Computed values

PBEsol run on (100) SrCaMgAsSb surface [#36], 9.0 Å thin film finished: γ_surf = 0.9 J/m^2
rVV10 run on TaMo3Se7Te [#8], V_Mo^{0} (next to 6 Se), 24-atom supercell (remark: doubtful: it relaxed to a cell whose proportions differ from the given one's by over 8%) finished: near-Fermi-level density of states (DOS, window half-width ≈ 0.4 eV) = 0.362 states/eV per atom